Simulation summary

monoclinic Cu3Pd8 (C2/m)
functional: r2SCAN
magnetisation: 0.10 T
spin polarisation at Fermi level: -45 %